Calculated properties

tetragonal intermetallic ZrPd9Ga2 (#123) / r2SCAN / principal EFG component V_zz at the Zr site -0.10 ×10²¹ V/m² / EFG asymmetry parameter η at the Zr site 0.00 / absolute value of the nuclear quadrupole coupling constant of zirconium 0.411 MHz / highest NQR transition frequency for Zr 0.123 MHz / principal EFG component V_zz at the Ga site 0.13 ×10²¹ V/m² / EFG asymmetry parameter η at the Ga site 0.00
Pt2AgAu9 (P4/mmm) / r2SCAN / principal EFG component V_zz at the Ag site -0.30 ×10²¹ V/m² / EFG asymmetry parameter η at the Ag site 0.00
triclinic C11H15LaO10 (#2) / r2SCAN+rVV10 / principal EFG component V_zz at the La site -3.71 ×10²¹ V/m² / EFG asymmetry parameter η at the La site 0.31 / absolute value of the nuclear quadrupole coupling constant of lanthanum 18.5 MHz / highest NQR transition frequency for La 3.92 MHz
tetragonal RbZn4As2P (#123) / r2SCAN / principal EFG component V_zz at the Rb site -1.46 ×10²¹ V/m² / EFG asymmetry parameter η at the Rb site 0.00 / absolute value of the nuclear quadrupole coupling constant of rubidium 4.71 MHz / highest NQR transition frequency for Rb 2.36 MHz / principal EFG component V_zz at the Zn site -4.95 ×10²¹ V/m² / EFG asymmetry parameter η at the Zn site 0.53